| Crystal | Symmetry | System | Theory | Surface energy of the most stable facet and termination in the C-rich limit [J/m²] | Φ (lowest-energy face, lowest-energy termination, C-rich limit) [eV] |
|---|---|---|---|---|---|
| hexagonal Ti3C2As | P63/mmc, no. 194 | rich: C | PBEsol | 0.88 | 5.45 |